Simulation summary

formula, case, method, remark, energy of the transition state relative to the neutral site alone and HCl in the gas [eV]
regular Si-O bonding site near the all-amorphous interface of HfO₂ on SiO₂, "1.3 Å into the amorphous SiO2 from interface 1, total charge 0, reaction: among the atoms of Si-O + HCl, a step that breaks Cl-H and forms O-H and Si-Cl", HSE, "one path at one site in one model; a more direct path may be much lower; more than one step, with one saddle converged; not checked against measurements", 3.41